Calculated properties

r2SCAN meta-GGA gives Ag₉Ga₂Sn (space group P4/mmm) an ε″ (interband, 3 eV) of 7.5 and an ε″ (interband, 5 eV) of 3.8.
r²SCAN+rVV10 predicts that C10H6Br2Cl2CuI2N2 (space group C2/c) has a magnitude of m_s(Cu) with SOC of 0.59 μ_B and a net spin magnetic moment including spin–orbit interaction of 1.00 μB per formula unit.
r²SCAN+U predicts that AgCoO₆Te (space group Cc) has a Te-site V_zz of 6.19 ×10²¹ V/m² and a Te-site field-gradient asymmetry parameter of 0.66.
r2SCAN meta-GGA gives As₃GeLaRh₆ (space group P-6m2) a ħω_p (intraband, unscreened) of 3.10 eV, a lowest plasmon frequency of 17.99 eV, a solar-weighted absorptance of an optically thick sample of 47 %, a visible light transmittance of a 10 nm film of 18 %, a width of the photon-energy range with hyperbolic dispersion of 0.00 eV and an average interband contribution to Im(ε) in the 800–2500 nm range of 25.